Relaxed structures from a DFT study of N on Ge's site at the 90° Shockley partial in Ge (Fd-3m)

They can include metastable forms and reference structures, such as a clean host or a free molecule. Learned potentials proposed many of the starting structures, and made any amorphous part.

The defect in the dipole's cell (Ge575N, charge -1), relaxed in r2SCAN:
576
Lattice="19.6782 -19.7375 0.0104 21.9969 19.7375 -0.0297 0 0 16.0607" pbc="T T T"
Ge 20.502 -16.852 0.014
Ge 22.783 -16.013 0.013
Ge 15.734 -13.566 0.009
Ge 22.696 -13.555 0.01
Ge 18.053 -12.734 0.011
Ge 24.975 -12.687 0.01
Ge 11.007 -10.304 0.012
Ge 18.026 -10.266 0.007
Ge 24.952 -10.245 0.008
Ge 20.35 -9.445 0.006
Ge 20.382 -6.981 0.006
Ge 27.283 -6.992 0.006
Ge 15.733 -6.156 -0.001
Ge 22.708 -6.159 0.002
Ge 8.61 -6.144 0.006
Ge 36.307 -3.8 -0.01
Ge 15.839 -3.685 -0.002
Ge 3.82 -2.875 0.018
Ge 18.526 -0.425 0.003
Ge 1.121 0.417 0.029
Ge 35.52 2.812 -0.002
Ge 7.671 2.925 -0.005
Ge 21.153 2.87 -0.006
Ge 14.355 3.027 0.017
Ge 30.624 3.549 0.011
Ge 23.503 3.697 -0.014
Ge 37.822 3.704 -0.008
Ge 16.661 3.765 0.002
Ge 30.65 6.062 -0.001
Ge 16.72 6.201 0.01
Ge 23.61 6.16 -0.008
Ge 32.995 6.924 -0.016
Ge 12.167 7.035 -0.006
Ge 19.026 7.007 -0.002
Ge 25.953 6.968 -0.013
Ge 25.981 9.44 -0.009
Ge 12.167 9.451 0.018
Ge 19.046 9.455 0.006
Ge 14.467 10.243 0.043
Ge 21.349 10.283 -0.008
Ge 28.315 10.256 0.003
Ge 21.311 12.741 -0.007
Ge 28.288 12.737 -0.008
Ge 16.729 13.504 0.002
Ge 23.615 13.567 -0.014
Ge 23.512 16.028 -0.016
Ge 18.879 16.833 -0.014
Ge 29.598 -6.205 0.071
Ge 29.625 -3.764 0.057
Ge 3.489 -0.41 0.079
Ge 7.946 0.455 0.071
Ge 14.452 12.67 0.09
Ge 31.936 -3.026 0.186
Ge 13.923 0.648 0.272
Ge 32.474 -0.674 0.669
Ge 11.602 0.655 1.304
Ge 34.782 -0.639 1.72
Ge 11.04 3.008 1.843
Ge 12.198 -6.081 1.941
Ge 12.233 -3.574 1.871
Ge 28.807 -0.457 1.928
Ge 24.348 0.395 1.912
Ge 8.716 7.071 1.945
Ge 17.042 -16.855 2.019
Ge 19.336 -16.014 2.023
Ge 19.234 -13.555 2.017
Ge 26.124 -13.523 2.002
Ge 14.504 -12.797 2.016
Ge 21.537 -12.728 2.015
Ge 14.504 -10.298 2.008
Ge 21.506 -10.27 2.012
Ge 28.379 -10.247 1.995
Ge 16.843 -9.461 2.017
Ge 30.695 -9.502 2.032
Ge 9.838 -9.441 2.021
Ge 23.809 -9.434 2.016
Ge 16.879 -6.979 2.019
Ge 23.841 -6.983 2.011
Ge 9.843 -6.929 2.009
Ge 19.226 -6.167 2.013
Ge 26.153 -6.169 2.009
Ge 5.023 -3.687 2.035
Ge 19.354 -3.7 2
Ge 26.248 -3.715 1.987
Ge 35.222 -3.024 2.027
Ge 21.716 -2.878 1.971
Ge 28.555 -2.914 2.047
Ge 7.348 -2.824 2.043
Ge 14.679 -2.81 1.982
Ge 21.976 -0.422 1.973
Ge 17.494 0.424 2.033
Ge 39.356 0.417 1.983
Ge 24.663 2.849 1.975
Ge 4.261 2.889 2.015
Ge 17.718 2.881 2.014
Ge 34.168 3.523 1.995
Ge 27.064 3.618 1.951
Ge 20.041 3.706 2.005
Ge 6.506 3.772 1.982
Ge 13.271 3.9 2.004
Ge 34.159 6.047 1.988
Ge 27.132 6.108 1.974
Ge 20.144 6.164 2.007
Ge 13.3 6.304 2.027
Ge 29.493 6.906 2.023
Ge 15.612 7.029 2.024
Ge 22.465 6.995 1.998
Ge 29.508 9.415 2.006
Ge 15.616 9.453 2.044
Ge 22.496 9.458 2.003
Ge 17.906 10.279 2.018
Ge 24.818 10.283 1.995
Ge 17.87 12.723 2.023
Ge 24.79 12.75 1.997
Ge 20.154 13.556 2.007
Ge 27.112 13.58 2
Ge 20.04 16.006 1.996
Ge 22.319 16.848 1.993
Ge 22.007 19.311 1.999
Ge 30.689 -7.088 2.059
Ge 32.977 -6.293 2.127
Ge 15.176 -0.376 2.084
Ge 4.663 0.437 2.088
Ge 31.709 2.747 2.098
Ge 32.966 -3.871 2.197
Ge 7.08 -0.351 2.196
Ge 31.101 0.338 2.399
Ge 11.74 -0.351 3.608
Ge 35.75 0.346 3.825
Ge 11.13 -2.761 3.907
Ge 38.166 -0.44 3.935
Ge 27.661 0.387 3.9
Ge 9.885 3.86 3.866
Ge 9.871 6.284 3.931
Ge 20.509 -16.849 4.031
Ge 22.788 -16.006 4.032
Ge 15.726 -13.585 4.019
Ge 22.69 -13.555 4.024
Ge 18.047 -12.748 4.022
Ge 24.977 -12.722 4.02
Ge 11.008 -10.307 4.024
Ge 18.024 -10.281 4.02
Ge 24.941 -10.278 4.02
Ge 20.346 -9.456 4.019
Ge 27.234 -9.459 4.008
Ge 13.336 -9.429 4.007
Ge 20.382 -6.994 4.016
Ge 27.235 -7.032 4.023
Ge 13.354 -6.922 3.983
Ge 29.546 -6.305 4.049
Ge 22.703 -6.162 4.016
Ge 8.681 -6.056 4.028
Ge 15.717 -6.127 4.024
Ge 29.568 -3.903 4.023
Ge 22.803 -3.705 3.996
Ge 15.798 -3.645 4.024
Ge 8.667 -3.532 4.021
Ge 3.785 -2.887 4.034
Ge 18.2 -2.864 4.012
Ge 25.122 -2.884 3.982
Ge 3.468 -0.421 4.036
Ge 25.349 -0.427 3.966
Ge 1.14 0.425 4.01
Ge 20.88 0.413 4.019
Ge 28.159 2.814 4.014
Ge 35.483 2.819 3.978
Ge 14.29 2.92 3.994
Ge 21.169 2.868 4.004
Ge 7.619 3.022 4.016
Ge 16.607 3.71 4.02
Ge 23.519 3.695 3.985
Ge 37.805 3.683 3.988
Ge 16.699 6.161 4.029
Ge 23.624 6.164 3.995
Ge 32.998 6.919 4.007
Ge 19.008 6.984 4.017
Ge 25.969 6.976 3.98
Ge 12.159 7.077 4.032
Ge 19.034 9.437 4.023
Ge 26.001 9.458 3.991
Ge 21.338 10.271 4.015
Ge 28.342 10.289 4.006
Ge 21.304 12.729 4.016
Ge 28.337 12.789 4.001
Ge 16.718 13.522 4.039
Ge 23.605 13.554 4.007
Ge 23.484 16.012 4.007
Ge 18.894 16.847 4.008
Ge 36.33 -3.774 4.065
Ge 18.506 -0.41 4.077
Ge 14.033 0.455 4.066
Ge 30.607 3.565 4.134
Ge 30.644 6.071 4.071
Ge 12.152 9.494 4.055
Ge 14.468 10.239 4.058
Ge 14.452 12.658 4.099
Ge 31.795 -3.015 4.198
Ge 8.047 0.632 4.301
Ge 31.226 -0.658 4.705
Ge 10.358 0.646 5.344
Ge 28.899 -0.637 5.714
Ge 34.881 -0.458 5.949
Ge 39.34 0.408 5.943
Ge 10.919 2.99 5.876
Ge 17.013 -16.865 6.033
Ge 19.316 -16.026 6.036
Ge 19.223 -13.565 6.034
Ge 26.123 -13.502 6.043
Ge 14.551 -12.743 6.026
Ge 21.528 -12.737 6.034
Ge 14.529 -10.263 6.013
Ge 21.496 -10.28 6.031
Ge 28.384 -10.246 6.015
Ge 9.838 -9.445 6.033
Ge 16.863 -9.444 6.025
Ge 23.799 -9.449 6.026
Ge 16.897 -6.974 6.021
Ge 23.823 -7.001 6.027
Ge 9.844 -6.938 6.031
Ge 19.24 -6.164 6.023
Ge 26.128 -6.192 6.029
Ge 12.193 -6.089 6.007
Ge 26.178 -3.755 5.997
Ge 5.01 -3.71 6.027
Ge 19.348 -3.702 6.013
Ge 12.225 -3.585 5.981
Ge 28.476 -3.012 5.979
Ge 21.695 -2.873 6.01
Ge 35.15 -2.925 6.046
Ge 7.313 -2.82 6.019
Ge 21.989 -0.421 6.02
Ge 24.321 0.425 5.998
Ge 4.269 2.905 6.029
Ge 17.709 2.871 6.028
Ge 24.636 2.877 6.005
Ge 20.042 3.694 6.013
Ge 27.005 3.699 5.996
Ge 34.309 3.657 6.023
Ge 6.518 3.8 6.045
Ge 13.226 3.763 6.012
Ge 34.229 6.135 6.011
Ge 13.256 6.216 6.037
Ge 20.146 6.156 6.019
Ge 27.108 6.163 6.003
Ge 15.573 6.989 6.039
Ge 22.472 6.98 6.009
Ge 29.467 6.956 6.045
Ge 8.731 7.059 5.965
Ge 22.5 9.444 6.015
Ge 29.499 9.446 6.024
Ge 17.89 10.251 6.033
Ge 24.823 10.261 6.008
Ge 17.863 12.695 6.034
Ge 24.788 12.73 6.009
Ge 20.142 13.557 6.022
Ge 27.107 13.56 6.009
Ge 20.025 16.015 6.034
Ge 22.313 16.851 6.021
Ge 22.028 19.32 5.983
Ge 30.68 -9.44 6.067
Ge 30.668 -7.021 6.094
Ge 32.974 -6.27 6.103
Ge 14.641 -2.813 6.061
Ge 6.8 -0.38 6.13
Ge 4.496 0.436 6.067
Ge 17.325 0.427 6.09
Ge 31.986 2.789 6.128
Ge 15.59 9.426 6.062
Ge 32.937 -3.851 6.164
Ge 14.897 -0.344 6.201
Ge 32.6 0.375 6.424
Ge 10.227 -0.385 7.621
Ge 27.946 0.366 7.812
Ge 10.852 -2.8 7.913
Ge 25.529 -0.429 7.932
Ge 36.026 0.371 7.926
Ge 9.889 3.857 7.917
Ge 20.504 -16.85 8.045
Ge 22.785 -16.009 8.044
Ge 15.735 -13.565 8.041
Ge 22.698 -13.55 8.041
Ge 18.054 -12.733 8.044
Ge 24.976 -12.678 8.041
Ge 11.009 -10.299 8.043
Ge 18.028 -10.265 8.04
Ge 24.955 -10.235 8.038
Ge 13.346 -9.454 8.022
Ge 20.352 -9.442 8.04
Ge 27.253 -9.405 8.019
Ge 13.38 -6.964 7.999
Ge 20.388 -6.98 8.038
Ge 27.283 -6.964 8.043
Ge 15.735 -6.157 8.03
Ge 22.713 -6.151 8.037
Ge 8.612 -6.144 8.037
Ge 8.527 -3.666 8.026
Ge 15.841 -3.686 8.03
Ge 22.825 -3.691 8.018
Ge 18.216 -2.88 8.026
Ge 25.161 -2.872 8.018
Ge 18.526 -0.427 8.034
Ge 38.33 -0.436 7.988
Ge 20.86 0.415 8.009
Ge 28.207 2.821 7.953
Ge 35.52 2.812 8.035
Ge 7.673 2.929 8.028
Ge 21.156 2.867 8.025
Ge 23.505 3.697 8.02
Ge 37.821 3.705 8.025
Ge 16.663 3.764 8.034
Ge 30.653 6.077 8.038
Ge 16.723 6.2 8.043
Ge 23.612 6.159 8.023
Ge 9.863 6.282 7.977
Ge 32.998 6.932 8.016
Ge 19.029 7.005 8.029
Ge 25.954 6.969 8.023
Ge 12.149 7.09 8.041
Ge 25.983 9.439 8.024
Ge 19.047 9.453 8.038
Ge 21.351 10.281 8.024
Ge 28.317 10.256 8.035
Ge 21.312 12.739 8.026
Ge 28.29 12.736 8.024
Ge 16.708 13.516 8.032
Ge 23.617 13.564 8.02
Ge 23.516 16.027 8.02
Ge 18.837 16.831 8.043
Ge 29.57 -6.101 8.071
Ge 36.244 -3.788 8.07
Ge 29.514 -3.651 8.081
Ge 3.823 -2.874 8.051
Ge 3.49 -0.408 8.112
Ge 1.123 0.42 8.061
Ge 7.948 0.458 8.102
Ge 14.358 3.024 8.05
Ge 30.622 3.572 8.063
Ge 12.131 9.528 8.079
Ge 14.453 10.257 8.068
Ge 14.43 12.682 8.098
Ge 31.861 -3.001 8.182
Ge 13.925 0.645 8.304
Ge 32.466 -0.665 8.695
Ge 11.604 0.655 9.334
Ge 34.764 -0.631 9.753
Ge 12.235 -3.575 9.903
Ge 28.778 -0.525 9.901
Ge 24.346 0.395 9.949
Ge 11.042 3.008 9.873
Ge 19.24 -13.549 10.049
Ge 26.129 -13.506 10.034
Ge 14.501 -12.798 10.046
Ge 21.544 -12.717 10.046
Ge 14.503 -10.299 10.038
Ge 21.52 -10.259 10.045
Ge 28.379 -10.215 10.027
Ge 16.842 -9.462 10.048
Ge 23.825 -9.412 10.048
Ge 16.879 -6.981 10.05
Ge 23.869 -6.96 10.044
Ge 9.845 -6.928 10.04
Ge 19.226 -6.168 10.045
Ge 12.199 -6.082 9.972
Ge 26.169 -6.093 10.039
Ge 19.342 -3.7 10.045
Ge 26.376 -3.645 9.985
Ge 21.696 -2.879 10.028
Ge 14.682 -2.814 10.015
Ge 21.974 -0.423 10.008
Ge 39.361 0.422 10.016
Ge 24.663 2.849 10.012
Ge 4.266 2.898 10.045
Ge 17.721 2.88 10.045
Ge 34.161 3.517 10.028
Ge 27.06 3.629 10.003
Ge 20.044 3.703 10.036
Ge 6.51 3.785 10.013
Ge 13.27 3.906 10.029
Ge 34.156 6.042 10.019
Ge 27.13 6.113 10.018
Ge 20.148 6.161 10.037
Ge 13.296 6.313 10.049
Ge 22.468 6.992 10.031
Ge 8.719 7.096 9.979
Ge 29.508 9.418 10.04
Ge 22.5 9.455 10.034
Ge 17.902 10.281 10.045
Ge 24.822 10.278 10.029
Ge 17.858 12.725 10.047
Ge 24.793 12.746 10.03
Ge 20.146 13.556 10.035
Ge 27.114 13.58 10.031
Ge 20.038 16.008 10.025
Ge 22.318 16.851 10.023
Ge 22.011 19.316 10.033
Ge 17.046 -16.851 10.051
Ge 19.34 -16.007 10.053
Ge 9.839 -9.441 10.053
Ge 30.652 -9.363 10.101
Ge 30.629 -6.899 10.14
Ge 32.967 -6.292 10.138
Ge 5.029 -3.687 10.063
Ge 35.081 -3.028 10.108
Ge 7.352 -2.823 10.072
Ge 15.179 -0.381 10.114
Ge 4.667 0.443 10.118
Ge 17.496 0.422 10.065
Ge 31.705 2.715 10.138
Ge 29.491 6.911 10.061
Ge 15.609 7.038 10.05
Ge 15.609 9.465 10.068
Ge 7.082 -0.35 10.226
Ge 32.776 -3.89 10.251
Ge 28.746 -2.979 10.288
Ge 31.049 0.305 10.409
Ge 11.74 -0.352 11.638
Ge 11.13 -2.762 11.938
Ge 27.671 0.34 11.89
Ge 35.745 0.347 11.852
Ge 9.886 3.864 11.893
Ge 15.726 -13.584 12.048
Ge 20.348 -9.455 12.049
Ge 13.334 -9.431 12.037
Ge 27.294 -9.357 12.039
Ge 20.386 -6.993 12.046
Ge 13.353 -6.924 12.014
Ge 22.706 -6.16 12.042
Ge 22.84 -3.706 12.028
Ge 25.176 -2.907 11.977
Ge 25.357 -0.447 11.993
Ge 38.161 -0.436 11.962
Ge 1.147 0.435 12.039
Ge 28.164 2.773 12.049
Ge 35.485 2.818 12.007
Ge 14.292 2.915 12.013
Ge 21.169 2.868 12.038
Ge 7.62 3.024 12.045
Ge 16.607 3.712 12.047
Ge 23.519 3.693 12.021
Ge 37.806 3.684 12.017
Ge 23.624 6.161 12.031
Ge 9.872 6.288 11.957
Ge 32.994 6.913 12.037
Ge 19.009 6.984 12.043
Ge 25.97 6.971 12.023
Ge 12.156 7.091 12.048
Ge 19.035 9.435 12.046
Ge 26.002 9.454 12.03
Ge 21.339 10.27 12.042
Ge 28.341 10.29 12.039
Ge 21.302 12.728 12.041
Ge 28.337 12.789 12.033
Ge 23.605 13.555 12.034
Ge 23.493 16.013 12.029
Ge 18.876 16.848 12.024
Ge 20.52 -16.835 12.06
Ge 22.801 -15.987 12.061
Ge 22.711 -13.529 12.054
Ge 18.047 -12.747 12.052
Ge 25.002 -12.678 12.05
Ge 11.006 -10.311 12.055
Ge 18.025 -10.28 12.05
Ge 24.989 -10.218 12.051
Ge 27.315 -6.892 12.055
Ge 8.681 -6.056 12.059
Ge 15.716 -6.129 12.055
Ge 36.308 -3.778 12.078
Ge 15.796 -3.646 12.062
Ge 8.668 -3.532 12.052
Ge 3.792 -2.884 12.059
Ge 18.195 -2.864 12.053
Ge 3.472 -0.418 12.065
Ge 18.507 -0.41 12.111
Ge 20.881 0.413 12.053
Ge 14.035 0.451 12.092
Ge 30.643 6.06 12.101
Ge 16.699 6.165 12.054
Ge 12.145 9.513 12.065
Ge 14.464 10.25 12.084
Ge 14.438 12.67 12.127
Ge 16.709 13.519 12.066
Ge 30.602 3.549 12.162
Ge 29.625 -5.998 12.255
Ge 31.487 -3.237 12.341
Ge 8.047 0.634 12.33
Ge 31.164 -0.775 12.697
N 29.916 -4.21 12.831
Ge 10.358 0.646 13.372
Ge 28.89 -0.78 13.675
Ge 28.695 -3.239 13.92
Ge 10.92 2.989 13.902
Ge 14.525 -10.27 14.042
Ge 28.392 -10.242 14.039
Ge 12.191 -6.09 14.038
Ge 26.294 -3.815 13.956
Ge 19.36 -3.704 14.046
Ge 12.221 -3.586 14.013
Ge 21.715 -2.876 14.032
Ge 7.312 -2.82 14.048
Ge 34.875 -0.468 13.973
Ge 24.331 0.412 14.021
Ge 39.34 0.409 13.969
Ge 24.637 2.865 14.038
Ge 34.297 3.635 14.049
Ge 20.039 3.697 14.043
Ge 27.012 3.665 14.027
Ge 13.23 3.754 14.029
Ge 27.113 6.14 14.041
Ge 34.22 6.119 14.04
Ge 13.263 6.201 14.041
Ge 20.143 6.159 14.049
Ge 22.469 6.982 14.04
Ge 8.731 7.062 13.989
Ge 22.498 9.445 14.045
Ge 24.821 10.264 14.039
Ge 24.786 12.733 14.038
Ge 20.143 13.558 14.046
Ge 27.105 13.561 14.039
Ge 20.039 16.016 14.038
Ge 22.324 16.855 14.035
Ge 22.031 19.324 14.008
Ge 17.015 -16.864 14.06
Ge 19.318 -16.026 14.065
Ge 19.224 -13.566 14.063
Ge 26.125 -13.499 14.071
Ge 14.544 -12.753 14.055
Ge 21.529 -12.738 14.063
Ge 21.497 -10.284 14.059
Ge 23.8 -9.456 14.055
Ge 30.696 -9.476 14.099
Ge 9.836 -9.448 14.064
Ge 16.859 -9.448 14.055
Ge 30.707 -7.065 14.147
Ge 16.894 -6.976 14.051
Ge 23.809 -7.015 14.056
Ge 9.843 -6.94 14.062
Ge 19.239 -6.166 14.051
Ge 26.111 -6.227 14.059
Ge 5.01 -3.709 14.056
Ge 35.154 -2.931 14.06
Ge 14.635 -2.812 14.094
Ge 21.995 -0.423 14.052
Ge 4.497 0.438 14.096
Ge 17.324 0.429 14.12
Ge 31.979 2.735 14.137
Ge 4.27 2.907 14.058
Ge 17.706 2.873 14.057
Ge 6.519 3.802 14.073
Ge 15.574 6.99 14.063
Ge 29.466 6.95 14.073
Ge 15.593 9.429 14.085
Ge 29.497 9.442 14.054
Ge 17.894 10.248 14.057
Ge 17.866 12.69 14.056
Ge 32.997 -6.282 14.167
Ge 32.943 -3.866 14.191
Ge 6.8 -0.38 14.158
Ge 14.895 -0.343 14.231
Ge 32.564 0.292 14.412
Ge 10.225 -0.385 15.65
Ge 27.963 0.26 15.811
Ge 10.847 -2.8 15.944
Ge 36.021 0.373 15.947
Ge 9.887 3.851 15.943
Ge 13.378 -6.966 16.029
Ge 22.872 -3.701 16.023
Ge 25.237 -2.896 15.981
Ge 25.533 -0.447 15.963
Ge 38.328 -0.437 16.011
Ge 20.861 0.416 16.037
Ge 28.218 2.753 15.972
Ge 9.864 6.274 16
Ge 13.344 -9.457 16.052
Ge 27.255 -9.429 16.05
Ge 8.523 -3.666 16.057
Ge 18.216 -2.879 16.051
